Calculations on an inhibitor layer of FC6H4NH2 (bound by FC6H4NH2 → C6H5NF* + ½ H2) on clean W(110) (A = 1.48 nm² per cell) with r²SCAN+rVV10 (remark: this method missed its lab check on layers' densities and losses) yield a saturation coverage, until sites run out or further molecules gain over 2.0 eV less than the first of 2.7 molecules per nm².
Calculations on the reaction SiCl2* → SiCl* + Cl* on Si-terminated NbSi2(10-12) with r²SCAN+rVV10//rev-vdW-DF2 (remark: not checked against measurements) yield a ΔE$_{r}$ (each adsorbed species calculated separately) of -0.96 eV.
Calculations on isomerization of the cyclic adsorbate cyclo[CCCHCHCHCH]* to ring-opened CCHCHCHCHC* on Ru(10$\bar{1}$1) with RPBE//rev-vdW-DF2 yield an intrinsic activation energy of the surface step, from the adsorbed reactant of 1.31 eV.
Calculations on the gas-phase dissociative electron attachment e⁻ + AlMe2(OH) → AlMe2 + OH⁻ with B2GP-PLYP-D3(BJ)//ωB97X-D3(BJ) (remark: not checked against measurements) yield an E$_{th}$ (thermochemical, 0 K) of 3.86 eV.
With harmonic transition-state theory on rev-vdW-DF2, we obtain for CH$_{3}$F_ads → CH$_{3}$_ads + F_ads on aluminum-terminated theta-phase CuAl$_{2}$(001) (remark: this method missed its lab check on barriers; a structure isn't fully relaxed) a log10 of the forward rate constant in s⁻¹ at 200 °C of 9.3, a log10 of the forward rate constant in s⁻¹ at 300 °C of 9.9, a log10 of the forward rate constant in s⁻¹ at 400 °C of 10.3, a log10 of the reverse rate constant in s⁻¹ at 300 °C, per site at unit coverages of -11.6 and a base-10 logarithm of the reactive sticking coefficient at 300 °C of -2.7.
Calculations on ordered In-for-Ga substitution (1 per 2 Ga sites) in GaN (gallium mononitride) (space group P6$_{3}$mc, #186) (wurtzite, charge-neutral GaInN$_{2}$ cell, space group P3m1, In occupying entire (0001) planes, (10$\bar{1}$0)[$\bar{1}$2$\bar{1}$0] shear with all other stress components relaxed) with HSE06 on r²SCAN geometries (remark: on a coarse k-mesh that may miss the band edges) yield a band gap at the r2SCAN peak stress (highest occupied to lowest unoccupied level, zero if the solute adds carriers) of 1.06 eV.
With r²SCAN+rVV10, we obtain for polar orthorhombic (Pca21) HfO2 with Zr on 25% of the cation sites, with the dopants filling adjacent cation planes in turn, normal to the polar phase's a axis (stress-free, Hf24Zr8O64 cell, uniform polarization reversal through the tetragonal structure) (remark: this method missed its lab check; real films switch at far lower fields) a theoretical intrinsic coercivity from the steepest slope of the polarization-reversal path, forward of 17.3 MV/cm and an intrinsic switching field from the maximum slope of the energy path, backward of 17.1 MV/cm.
With harmonic transition-state theory on rev-vdW-DF2, we obtain for MoOCl$_{3}$* + BH$_{2}$* → MoOCl$_{2}$* + BH$_{2}$Cl* on Mo(110) (remark: this method missed its lab check on barriers; only an estimate, as no saddle converged) a lg(k$_{f}$/s⁻¹) at 200 °C, site-normalised, unit coverages of 1.0, a lg(k$_{f}$/s⁻¹) at 300 °C, site-normalised, unit coverages of 3.0, a lg(k$_{f}$/s⁻¹) at 400 °C, site-normalised, unit coverages of 4.5 and a log10 of the reverse rate constant in s⁻¹ at 300 °C, per site at unit coverages of 8.6.
Calculations on the reaction N-H* + Ru(cymene)(chd) → N-Ru(cymene)(chd·H)* (Ru(cymene)(chd) = (1,3-cyclohexadiene)(p-cymene)ruthenium) at a full inhibitor layer of acetic acid (bound by AcOH + NH2* → C2H3O2* + NH3; 4.3 per nm²) on amorphous Si$_{3}$N$_{4}$ surface with 4.3 NH$_{2}$ nm⁻² and 4.3 NH nm⁻² (A = 1.16 nm² per cell) with r²SCAN+rVV10 (remark: a spectator ligand has slipped on or left its metal; one patch of a glass that a learned potential made; the slab has a lower form) yield a reacting H-C distance at the transition state of 1.74 Å, a reacting Ru-N distance at the transition state of 2.32 Å, a reacting N-H distance at the transition state of 1.40 Å and a reacting Ru-C distance at the transition state of 2.16 Å.
Calculations on parallel-stacked bilayer SnSe$_{2}$ (AbC AbC) (site order: bottom to top, uppercase = anion) with r²SCAN+rVV10 yield a van der Waals gap (distance between facing atomic planes) of 3.104 Å, an interlayer shear phonon frequency with the layers treated as rigid of 16.4 cm^-1 and a rigid-layer breathing mode frequency of 25.8 cm^-1.
Calculations on gaseous RhFCl (name: chlorofluororhodium) with binary-encounter-Bethe (BEB) theory on Hartree-Fock orbitals with an ωB97M-V threshold (remark: not checked against measurements; Hartree-Fock's electronic state may differ from DFT's) yield a total EI cross section (100 eV) of 8.50 Å², a total EI cross section (200 eV) of 7.16 Å², a total EI cross section (500 eV) of 4.44 Å² and a total EI cross section (1000 eV) of 2.76 Å².
Calculations on an unsupported 1.05-nm-thick nanosheet with (110) faces, made of RuAl (ruthenium monoaluminide) (space group Pm$\bar{3}$m, #221) (slab of 5 atomic layers, ordered O adlayer (7.9 atoms/nm²) on the top surface) with r²SCAN (remark: magnetic here, unlike the bulk, perhaps spuriously; functionals differ widely on its moments) yield a N(E$_{F}$) per atom of the conductor of 0.784 states/(eV atom).
Calculations on the band of the O-H stretch of OH bonded to two Al (the lower in wavenumber of 2 such; one mode per cell) at the reacting site before the step O-H* + SiMe2(NMe2)2 → O-SiMe2(NMe2)* + HNMe2 on hydroxyl-covered (0001) face of alpha-Al$_{2}$O$_{3}$ with 15.3 bridged OH groups/nm² (in-plane cell area of 1.4 nm²) with rev-vdW-DF2 (remark: such values missed their lab check in r2SCAN+rVV10) yield an ω$_{harm}$ of 3672 cm^-1.
With HSE06, we obtain for a Si dangling bond back-bonded to three O atoms near the Si(111)/SiO$_{2}$ interface, model 2 (a-SiO$_{2}$ side of interface 1, d = 1.2 Å) (remark: one site in one model; a nearby site is lower; a lower state of another sort isn't counted; this method missed its lab check) a U_eff (q = 0) of 1.29 eV.
Calculations on an O atom (bonded to 1 In and 2 Ga; 3.05 Å from the defect) at interstitial H (charge -1; as H on metal; nearest metals Ga at 1.6 Å, Zn at 1.7 Å, Ga at 3.1 Å, Ga at 3.1 Å and Ga at 3.1 Å) in InGaZnO$_{4}$ in a low-density amorphous state at 5.53 g/cm³ with r²SCAN (remark: such values missed their lab check; a learned potential made the glass; usually not the lowest form at this charge) yield a ¹⁷O QCC (C_Q) of 5.60 MHz and an asymmetry η$_{Q}$ of the quadrupole coupling tensor of 0.68.
With r²SCAN-D4//ωB97X-D3(BJ), we obtain for the electron-induced dipolar dissociation of gaseous SiHClBr$_{2}$ into H⁻ and SiClBr$_{2}$⁺ (remark: not checked against measurements) an E$_{th}$ (thermochemical, 0 K) of 10.68 eV.
With rev-vdW-DF2, we obtain for CpH adsorbed on Si-terminated MnP-type RhSi(011) (axes b < a < c) (remark: this method missed its lab check on binding energies) a Gibbs adsorption energy within the harmonic approximation at 200 °C and 10 Pa of -0.34 eV, a Gibbs adsorption energy within the harmonic approximation at 300 °C and 10 Pa of -0.05 eV and a Gibbs adsorption energy within the harmonic approximation at 400 °C and 10 Pa of 0.23 eV.
Calculations on the reaction H* + H* → H2(g) (recombinative desorption) at neighbouring atoms of two dimers in one row (Si-H and Si-H) on clean Si(001)-(2×1) apart from the reaction site (A = 2.36 nm² per surface cell) with r²SCAN+rVV10 (remark: a bare dimer is flat rather than buckled in some state; the reference surface relaxed to a lower form) yield a TS distance between the two H atoms that become bonded of 0.82 Å, a R(Si-H) in the transition-state geometry, shorter of the two bonds broken of 2.20 Å, a TS bond length of the longer of the two Si–H bonds that are cleaved of 2.21 Å and a lower bound on the size of the imaginary frequency along the reaction coordinate at the TS of 294 cm^-1.
With harmonic transition-state theory on r²SCAN+rVV10//rev-vdW-DF2, we obtain for the reaction Mo(N(CH3)2)4(NH2)* → Mo(HN(CH3)2)(N(CH3)2)3(NH)* on Mo/N-terminated β-Mo2N(001) (remark: the same calculation in rev-vdW-DF2 missed its lab check on barriers; may include the slab's own magnetism) a log10 of the forward rate constant in s⁻¹ at 200 °C of 0.8, a log10 of the forward rate constant in s⁻¹ at 300 °C of 2.8, a log10 of the forward rate constant in s⁻¹ at 400 °C of 4.2 and a log₁₀ of the backward rate constant k$_{b}$ (s⁻¹) at 300 °C of 3.4.
Calculations on a (001)-oriented rock-salt MgO/BeO superlattice (2 and 1 cation planes in turn, stress-free, space group Cc) with r²SCAN+rVV10 (remark: not checked against measurements; the rock-salt cell is probably only metastable; functionals give different forms of the rock-salt cell; functionals give different space groups) yield an oxygen character of the valence-band-edge states of 0.96, an O-projected weight of the conduction band edge of 0.49, a Be-projected weight of the conduction band edge of 0.26 and a Mg-projected weight of the conduction band edge of 0.24.
With r²SCAN on HSE06 geometries, we obtain for C on O's site next to a vacancy of O in HfZrO4 (space group Pc) (polar orthorhombic phase, Hf and Zr in alternate (001) planes, charge -1, spin 1/2, on the O site with 1 Hf and 2 Zr at a mean 2.11 Å and the O site with 2 Hf and 2 Zr at a mean 2.19 Å, about C1 symmetry, nucleus: C with 2 Zr at 2.08 to 2.18 Å and 2 Hf at 2.12 to 2.15 Å, part of the defect, 4.43 Å from the atom with the most spin) (remark: this charge is never the stable one; in a test radical the isotropic part was over 25% off the all-electron value) a carbon-13 contact hyperfine coupling of 11.7 MHz and a ¹³C anisotropic hyperfine parameter b (A∥ = a + 2b) of 5.01 MHz.
Calculations on the reaction AlHCl2* → AlCl2* + H* on Rh(111) with optB88-vdW//rev-vdW-DF2 (remark: this method puts whole depositions too far uphill) yield a ΔE$_{r}$ (each adsorbed species calculated separately) of -0.02 eV.
With r²SCAN, we obtain for the O-P pair (O$_{\mathrm{C}}$–P$_{\mathrm{C}}$) in 4H-carborundum (4H, q = +1, C site (4 × Si at 1.89 Å)) (remark: such values missed their lab check) an initial-state C 1s BE shift vs. pristine bulk (one atom, 4.4 Å from defect center) of 0.59 eV and an initial-state C 1s BE shift vs. pristine bulk (one atom, 4.7 Å from defect center) of 0.47 eV.
Calculations on Co on Ge's site in diamond-cubic Ge (space group Fd-3m) (net spin 1 μB at charge 0 and 2 μB at charge -1) with HSE06 (remark: may be a broken-symmetry spin state; depends on the cell's size) yield a mass-weighted structural difference ΔQ = (Σ m$_{i}$ ΔR_i²)^½ between charge states 0 and -1 of 1.67 amu^½ Å and a maximum atomic displacement between charge states 0 and -1 of 0.06 Å.